Simulation summary

crystal, symmetry, system, functional, result
trigonal MnRh3Ga2, No. 164, ↑↓↑↓ spin order, DFT-PBEsol, average nearest-neighbor distance ⟨d_NN⟩ 2.566 Å
MoW3, Cmcm, on the lattice of MoCr3, DFT-PBEsol, average nearest-neighbor distance ⟨d_NN⟩ 2.510 Å; average W-site bond length (14 nearest neighbors) 2.683 Å
tetragonal dimercury diiodide, No. 139, "-3% equibiaxial strain in (001), other strain components zero", HSE06+D3, average nearest-neighbor distance ⟨d_NN⟩ 2.686 Å; min. Hg–1NN distance 2.623 Å; distance from Hg to its farthest first-shell neighbor 2.749 Å
hexagonal ordered Mo0.5W0.5C, No. 187, cell parameters taken from NbMoC2, DFT (r2SCAN), average nearest-neighbor distance ⟨d_NN⟩ 2.231 Å; average W-site bond length (6 nearest neighbors) 2.230 Å